crystal  system  method  remark  result
Ga dangling-bond site backed by three N and substituted with Ge, near the interface of SiO2 on the polar orientations of GaN  SiO2/GaN interface 1, gallium-polar (0001) orientation of the GaN, 0.6 Å into the GaN  DFT-HSE06  one site in one model; this method missed its lab check  isotropic Ga-69 hyperfine coupling constant of the atom with the largest spin density, charge state -1 3494.9 MHz
N vacancy with added F near the Al2SiO5/GaN(0001) interface  Al2SiO5/GaN interface 2, nitrogen-polar (000-1) orientation of the GaN, 0.8 Å into the GaN  DFT-HSE06  one site in one model; this method missed its lab check  isotropic Ga-69 hyperfine coupling constant of the atom with the largest spin density, charge state +1 595.7 MHz